Simulation summary

amorphous In-Ga-Zn-O (In:Ga:Zn = 2:3:1), Zn atom (with a share of the trapped electrons; neighbours O at 1.94, 1.99 and 2.00 Å; nearest metal In at 2.82 Å; 3.69 Å from the defect) at interstitial H (charge -1; as a hydroxyl; nearest metals Ga at 2.5 Å, In at 2.7 Å, In at 2.8 Å, In at 3.0 Å and Ga at 3.0 Å) / HSE06 ΔSCF on r²SCAN geometries (remark: not checked against measurements; a learned potential made the glass; it may ionize in a larger cell; metals trap two of the electrons, and in HSE06 such forms are almost never as stable as charge +1; without the cell's charged background, about 0.2 eV higher per unit of positive charge) / E_B(Zn 2p) − ⟨E_B(Zn 2p, defect-free film)⟩ -0.54 eV
5-atom Mg cluster supported on α-cristobalite SiO₂(101) with a single-silanol density of 4.9 nm⁻², prior to any reaction with the substrate / r²SCAN+rVV10 (remark: this method missed its lab check; may include a change of the surface itself) / relative energy of the upright or heaped isomer with respect to the flat-lying isomer -0.84 eV
hydroxylated monoclinic HfO2(-111), with 2.3 terminal OH, 2.3 bridging OH and 2.3 H2O per nm², surface Hf atom (bonded to 6 O; 2.3 Å below the adsorbate-free surface's top heavy atom) beside intact adsorbed Hf(NMe2)4, coverage 0.76 per nm² / r²SCAN+rVV10 (remark: at best metastable, as a reacted form is lower; a bond of the surface opens) / minimum bond distance r_min(Hf–O) 1.98 Å / longest Hf–O bond length 2.26 Å
free-standing (1̄11) slab of monoclinic (P21/c) Hf₀.₅Zr₀.₅O₂ with 6 cation layers, Hf and Zr in alternate planes, bare, doped with 1 Ta for Hf and 1 N for O per 44 Å² cell, dopants in the outermost cation layer / one-shot HSE06 on r²SCAN+rVV10 orbitals and geometries (remark: not checked against measurements) / E_sol (monoclinic TaON consumed, monoclinic HfO₂ released) 0.052 eV per Ta
(0001) surface of β-Si₃N₄ covered by 6.0 NH₂ and 6.0 NH per nm², reaction N-AlCl2* + NH3 + NH3 → N-AlCl(NH2)* + NH3·HCl (co-reactant's ligand exchange; following N-H* + AlCl3 → N-AlCl2* + HCl; the grafted Al is bonded to one N and two NH2 of the surface), 1.50 nm² surface cell / ωB97M-V//r²SCAN+rVV10 (remark: r2SCAN+rVV10 missed its lab check on barriers; other bonds change too; the saddle covers only part of the step) / activation barrier from an intermediate 0.59 eV / E_TS relative to separated reactants -0.34 eV / reverse barrier from an intermediate 0.61 eV
diamond cubic elemental silicon in Fd3̄m, Te_Si-Sn_Si, spin magnetic moments of 1 and 0 μB in charge states +1 and 0, respectively / HSE06 (remark: depends on the cell's size; such barriers missed their lab check, and real ones can be far lower) / classical electron-capture energy barrier from the crossing of the configuration-coordinate curves, initial charge +1 0.35 eV / Marcus activation energy for electron capture by the defect in charge state +1 0.17 eV
Si3N4 on the polar faces of Al0.25Ga0.75N, Ga atom (bonded to 1 H at 1.90 Å and 4 N at 1.93 to 2.02 Å; bonded to the added H; 3.3 Å into the Al0.25Ga0.75N from the interface at the metal face (0001) of Al0.25Ga0.75N) at interstitial H (charge -1; 2.6 Å into the Al0.25Ga0.75N from the interface at the metal face (0001) of Al0.25Ga0.75N) in a stack / HSE06 ΔSCF (remark: atoms' shifts narrowly missed their lab check; one small model of the interface) / Ga 2p core-level shift relative to the mean binding energy inside defect-free Al₀.₂₅Ga₀.₇₅N -0.85 eV
amorphous In-Ga-Zn oxide (In:Ga:Zn = 2:1:2), O atom (bonded to 3 In; 3.60 Å from the defect) at two interstitial H from a split H2 (charge 0; as one H on metal and a hydroxyl; the metals nearest to either H are Zn at 1.6 Å, In at 2.7 Å, In at 2.8 Å, Zn at 2.8 Å and In at 3.1 Å) / r2SCAN (remark: not checked against measurements; a learned potential made the glass; with the core hole its sign may differ) / initial-state chemical shift of the O 1s binding energy from its mean in the defect-free film -0.60 eV / change in the atom's initial-state O 1s binding energy on introducing the defect -0.01 eV
the reaction Ni(CH2CHCH2)2* → Ni(CH2CHCH2)* + CH2CHCH2* on Ni-terminated δ-Ni2Si(100) (axes b < a < c) precovered with 22.9 Ni per nm², 1.05 nm² cell / harmonic transition-state theory on optB88-vdW//rev-vdW-DF2 (remark: the same calculation in rev-vdW-DF2 missed its lab check on clean surfaces' barriers; close to its periodic image, so may depend on the cell's size; an adsorbed state may be short-lived; no saddle, as the path falls straight to the products; may be too fast, as any rise to the separated fragments isn't counted) / log10 of the forward rate constant in s⁻¹ at 200 °C 10.7 / log10 of the forward rate constant in s⁻¹ at 300 °C 11.0 / log10 of the forward rate constant in s⁻¹ at 400 °C 11.2
bixbyite In2O3 in Ia-3, Ga on In's site next to Ga on In's site, charge +1, spin 1/2, on the In site with 6 O at a mean 2.18 Å and the In site with 6 O at a mean 2.19 Å, about C1 symmetry, nucleus: Ga with 5 O at 1.90 to 2.06 Å, part of the defect, 2.75 Å from the atom with the most spin / DD-PBE0 on HSE06 geometries (remark: the sign means little, as η is near 1) / nuclear quadrupole coupling constant (NQCC) of gallium-69 13.6 MHz
HfF₄(100) with one added HfF₄ unit, reaction HfH3* + F* + H2(g) → HfH4* + HF(g) at the added Hf atom (originally bonded to 6 F), 1.52 nm² surface cell / r²SCAN+rVV10 (remark: not checked against measurements) / reaction energy of the ligand's uptake 1.55 eV
rutile tin(IV) oxide, Al_Sn-Al_Sn, charge 0, spin 1, about C1 symmetry, nucleus: Sn with 6 O at 2.02 to 2.26 Å, 4.86 Å from the atom with the most spin / PBEsol on HSE06 geometries (remark: not a gapped ground state in this method) / N↑ − N↓ in the atom's Voronoi cell -0.004 electrons
Ru(0001) (clean), band of the rock of CH2 bonded to C and two Ru (mixed with the twist of CH2 bonded to C and two Ru; wag of CH2 bonded to C and two Ru; the 2nd highest in wavenumber of 3 such; one mode per cell) at the reacting site after the step Et* → CH2=CH2* + H* (earlier: Et is adsorbed alone), cell area 1.0 nm² / PBEsol (remark: such values missed their lab check in r2SCAN+rVV10; the product may have lower forms) / ν̃_harm 758 1/cm
gaseous RhH(acac)(SH), acac: acetylacetonate / PW6B95-D3(BJ)//ωB97X-D3(BJ) / triplet energy relative to the singlet state 41.2 kJ mol⁻¹
the first transition state in the aqueous cleavage of the Si-H bond of Si(SiH3)3-H (a cluster model of silicon) by F⁻, 1 further explicit water, etchant at 1 mol/L, associative path; at this point: Si-F forms / B3LYP-D4/C-PCM / internuclear distance of the scissile Si–H bond to the leaving group 1.488 Å / magnitude of the imaginary frequency ν‡ 88 1/cm / forming Si–F bond distance 2.142 Å / entering group–reaction centre–leaving group angle 82 deg
gaseous GeCl2(py), name: dichloro(pyridine)germanium / G0W0@ωB97X-D3(BJ)//ωB97X-D3(BJ) / IE of occupied level 1, numbered from the top with degenerate levels merged 8.9 eV / IE of occupied level 2, numbered from the top with degenerate levels merged 10.3 eV / IE of occupied level 3, numbered from the top with degenerate levels merged 10.5 eV / IE of occupied level 4, numbered from the top with degenerate levels merged 10.8 eV / IE of occupied level 5, numbered from the top with degenerate levels merged 10.9 eV / IE of occupied level 6, numbered from the top with degenerate levels merged 11.4 eV